Crystal & Functional & Remark & Dissociation energy at 0 K [eV] \\
\hline
gas-phase dissociation SnCl4(PMe3) → SnCl3(PMe3) + Cl & ωB97M-V//ωB97X-D3(BJ) & not checked against measurements & 3.38 \\